HSE06@PBE gives SnGeO4 (P21/c) a theoretical direct gap Eg,dir of 2.848 eV.
PBEsol predicts that a neutral Au vacancy in PdAu (R-3m) (under +0.8% of biaxial strain in the (0001) plane ({111} on the underlying cubic axes), 32-atom cell, Au-rich) (remark: doubtful) has an energy of formation of 1.4 eV.
PBEsol gives the (11-20) face of trigonal Rb2PdC2 (rubidium palladium carbide) (P-3m1) (10.7 Å film) a specific surface energy of 0.3 J/m².
LDA gives monoclinic Ir4Ni2PdPtSi8 (Cm) a DOS within ~0.4 eV of EF of 0.262 states/eV per atom.
PBE+D3(BJ) gives CdZn3SeS2Te (Pmm2) an average volume per atom of 24 A^3/atom.
HSE06@PBE gives the (010) face of monoclinic PtPdSe4 (platinum palladium selenide) (P21/c) (5.9 Å film) a theoretical band gap of 1.6 eV.
In the lab, O2Si (quartz, P3121) shows a mean surface energy of 0.78 J/m² (powder). PBEsol+D3 predicts that the (0001) face of α-quartz O2Si (P3221) (10.9 Å film) (remark: doubtful: it includes the strain energy of another functional's geometry) has a specific surface energy of 2.4 J/m².
AM05 predicts that cubic CsKMnH6 (cesium potassium manganese hydride) (F-43m) (remark: doubtful) has a hole effective mass mh* harmonically averaged over directions of 1.749 m0.
PBE predicts that the (001) surface of HfGeO4 (I41/a) (10.6 Å film) has a nearest-neighbor distance averaged over all atoms of 1.850 Å, a z_max − z_min of the slab's atomic positions of 9.786 Å and a shortest nearest-neighbor distance of 1.794 Å.
GFN1-xTB (tight binding) gives tetragonal ordered Si0.75Ge0.25 (P-4m2) a largest normal-mode wavenumber at the simulation cell's Brillouin-zone center of 435.3 cm^-1 and a mixing energy relative to Ge and Si in the Fd-3m structure of -71.61 meV/atom.
r2SCAN gives Mg substituting for Ga in In2GaSb2As (Cm) (1 in 6) a ΔE_sub of 0.1 eV.
PBEsol predicts that triclinic ordered Ta1.5Nb0.5O5 (P1) has an average distance d_avg from Ta to the 6 nearest atoms of 1.998 Å.
PBE predicts that the point defect V_O⁰ (site 5 of 8) in monoclinic ordered Hf0.25Zr0.25Ti0.5O2 (Pm) (24-atom cell) has a theoretical width of the largest electronic gap close to EF of 2.817 eV and a theoretical energy gap between occupied and unoccupied states of 0.649 eV.
PET-OMat-S (machine-learned potential) predicts that Se substituting for As (next to 2 Ge and 1 Si) in a sheet of Ge3Si3P4As2 (1 in 6) has a ΔE_sub of -0.1 eV.
LDA gives the (110) face of rock-salt PbSe (8.8 Å film) a VBM depth below vacuum of 5.0 eV.
PBEsol gives the point defect I_Se in tetragonal ordered PbS0.5Se0.5 (P4/mmm) (10% I) an a-axis lattice constant of 4.268 Å, a c-axis length of 6.047 Å, a mean distance between the dopant and its 6 nearest neighbours of 3.211 Å and a ΔV/V (per-atom volumes) of 1.650 %.
PBE predicts that the (001) face of orthorhombic Pt-Sn compound PtSn4 (Ccce) (6.5 Å film) has a DOS within ~0.2 eV of EF of 0.529 states/eV per atom.
PET-OMAD-S (machine-learned potential) predicts that rhombohedral ordered Sn0.5Ge0.25Si0.25 (R3m) has a heat of formation of 0.1 eV atom⁻¹.
SevenNet-0 (machine-learned potential) predicts that a neutral O vacancy in CdH2O2 (P-3m1) (30-atom cell, from the pure elements) (remark: doubtful: it includes the strain energy of another functional's geometry) has an energy of formation of 3.6 eV.
r2SCAN predicts that a neutral Al vacancy (site 1 of 7) in WAl4 (P1) (30-atom cell) (remark: doubtful) has a DOS within ~0.4 eV of EF of 0.394 states/eV per atom.
PET-OMAD-S+D3(BJ) (machine-learned potential) gives a sheet of Ga4Te2SeS (Pm) (1 layer) a heat of formation of -0.3 eV atom⁻¹.
PBEsol gives the point defect Zn_Al (site 3 of 5) in trigonal Al5As3GaP3 (P3m1) (1 in 20) a ΔE_sub of 1.2 eV.
PBE predicts that tetragonal SnTiO4 (tin titanium oxide) (I41md) has a theoretical direct gap Eg,dir of 1.657 eV.
MS2 predicts that the (10-10) face of trigonal MnNiTe2 (manganese nickel telluride) (P-3m1) (10.4 Å film) (remark: doubtful) has a DOS within ~0.2 eV of EF of 0.358 states/eV per atom, a spin polarization near the Fermi level of 28.96 % and a maximum local spin moment of 3.811 μB.
LDA gives the (11-20) face of trigonal CGeSi2 (P3m1) (5.1 Å film) (remark: doubtful: it includes the strain energy of another functional's geometry) a specific surface energy of 0.8 J/m².
r2SCAN+D3(BJ)-ATM gives trigonal ordered CuIn0.5Al0.5O2 (P-3m1) (remark: doubtful: it includes the strain energy of another functional's geometry) a heat of formation of -1.7 eV atom⁻¹.
PBE+rVV10L predicts that the (11-20) face of trigonal LiNiSSe (P3m1) (5.2 Å film) has a theoretical band gap of 0.0 eV.
MACE-MPA-0 (machine-learned potential) gives trigonal Al3As2Sb (P3m1) an incompressibility of 69 GPa.
PBE predicts that tetragonal La2ScAlO6 (lanthanum scandium aluminum oxide) (I4/m) has a theoretical band gap of 3.4 eV.
r2SCAN+D3(BJ) predicts that a two-dimensional (2D) nanosheet of P-AuBr (2 layers) has a theoretical direct gap Eg,dir of 2.067 eV.
LDA gives a two-dimensional (2D) nanosheet of monoclinic CoMoS2Se2 (Cm) (2 layers) a cleavage energy of 0.4 J/m².
LAK predicts that the point defect V_Sn⁰ in a sheet of ordered Sn0.5Ge0.5S2 (24-atom cell) has a CBM depth below vacuum of 4.5 eV.